Calculated properties

r2SCAN+rVV10 gives the etch step (*Si)SiHF2 + HCl(g) → *SiH + SiHClF2(g) (HCl breaking the last Si-Si back bond) on H-Si(111) surface with each top Si atom singly terminated (computational cell spanning 1.15 nm² in the surface plane) (remark: its k-points omit Γ, so the gap may be too wide) an E_LUMO of the reacted slab (E_vac = 0, any gas product removed) of -3.62 eV.